First-principles data

We ran HSE12 on the V(Cu)^0 defect in BaCu (R-3m) (28-atom simulation cell) (remark: doubtful: the average over energy may be far from the value at the Fermi level itself, and can even change the other way) and found that its density of states within about 0.4 eV of the Fermi level is 0.606 states/eV per atom. We ran SevenNet-l3i5 (machine-learned potential) on Cs2Ag4BrCl5 (Amm2) and found that its volume is 34.1 Å³ per atom. When HfZr2S4Se2 (P-3m1) is calculated with rVV10, the theoretical widest gap near the Fermi level is 0.552 eV and the theoretical gap between filled and empty levels is 0.552 eV. We ran HISS on the (100) surface of HfGeSi2O8 (Cmm2) (9.2 Å film) and found that its theoretical smallest direct gap is 3.830 eV. When a sheet of Sn4PtS10 (C2/m) (1 layer) is calculated with HSE06+D3(BJ), the ionization potential is 7.10 eV. When Mn2PtCu (F222) is calculated with DFT-PBEsol (remark: not the ground state), the net magnetic moment is 1.88 μB per atom. We ran DFT-r2SCAN on La5GeSi2 (Fmmm) and found that its density of states within about 0.4 eV of the Fermi level is 0.964 states/eV per atom. We ran MACE-MPA-0 (machine-learned potential) on the Hf(Ta) defect in TiTaW (P3m1) (1-in-9 replacement) and found that its substitution energy is 0.47 eV. We ran DFT-PBEsol on LaCu3P2 (C2/m) and found that its lattice constant a is 14.64 Å, its lattice constant b is 3.888 Å, its lattice constant c is 7.353 Å, its density is 6.902 g/cm³, its mean distance to the nearest neighbour is 2.410 Å and its β of the conventional cell is 115.8 °. We ran DFT-r2SCAN on TaIr2Cu (I4/mmm) and found that its formation energy is -0.49 eV per atom. When the Mo(Cu) defect in infinite-layer CaCuO2 (1-in-8 replacement) is calculated with DFT (LDA) (remark: doubtful: it includes the strain energy of another functional's geometry), the substitution energy is -1.69 eV. We ran DFT-r2SCAN on the Te(Sn)^0 defect in SnGeSeTe (R3m) (28-site supercell, all Δμ = 0 relative to the elemental phases) and found that its formation energy is 1.83 eV. When the (010) potassium hexafluoroarsenate surface (C2/m) (thickness t = 7.7 Å) is calculated with DFT-HSE06, the mean distance to the nearest neighbour is 1.848 Å, the distance between the film's outermost nuclei is 6.752 Å and the shortest distance between two atoms is 1.712 Å. When the In(Ca) defect in calcium orthostannate (Pbam) (1-in-8 replacement) is calculated with DFT-HSE06, the theoretical widest gap near the Fermi level is 3.583 eV and the theoretical gap between filled and empty levels is 0.000 eV. In the lab, undoped Ca2SnO4 (Pbam) shows a band gap of 5.05 eV. We ran AM05 on Pt2GaSi (P21/m) and found that its density of states within about 0.4 eV of the Fermi level is 0.237 states/eV per atom. We ran TASK on a neutral Ga vacancy (next to 3 N and 1 P) in Ga4Al2N3P3 (R3) (24-atom cell) and found that its theoretical gap between filled and empty levels is 0.000 eV.